First-principles data

| crystal | case | theory | remark | result |
|---|---|---|---|---|
| AlN(0001), with three F for every four top Al atoms | surface Al atom (bonded to 3 N, and to C of the adsorbate; 1.8 Å below the adsorbate-free surface's top heavy atom) beside reacted InMe3 (split into C2H6In (on Al and F) and CH3 (on Al)), coverage 1.00 per nm² | r2SCAN ΔSCF on r2SCAN+rVV10 geometries | its lab check passed, but had no case like this; the slab has an unscreened polarization field; the slab's own field lowers the top's lines by roughly 0.55 eV against the substrate's; its calibration, in a metal, may not carry over; other products may be lower | Al 2p3/2 binding energy (referenced to the vacuum level of the adsorbate-free surface, calibrated to one measured line) 80.40 eV |
| bare Al(111) surface | surface Al atom (bonded to 7 Al, and to C of the adsorbate; 0.4 Å above the adsorbate-free surface's top heavy atom) beside intact adsorbed CoCp(CO)2, coverage 0.91 per nm² | PBEsol ΔSCF on r2SCAN+rVV10 geometries | its lab check passed, but had no case like this; partly dissociated, with a bond stretched by over 18% | EB(Al 2p3/2) (EF = 0, calibrated to one experimental line) 72.72 eV; aluminum 2p3/2 core-electron binding energy shift (ΔCEBE) from the same level in the substrate 0.07 eV |
| a-Al2O3 with OH coverage of 7.2 nm⁻² | surface Al atom (bonded to 5 O, and to N of the adsorbate; 1.9 Å below the adsorbate-free surface's top heavy atom) beside intact adsorbed EtNH2, coverage 0.90 per nm² | r2SCAN ΔSCF on r2SCAN+rVV10 geometries | one small patch, and a learned potential made the glass; the surface is metastable, as it has a lower form; its calibration, in a metal, may not carry over | Al 2p3/2 binding energy (referenced to the vacuum level of the adsorbate-free surface, calibrated to one measured line) 79.71 eV |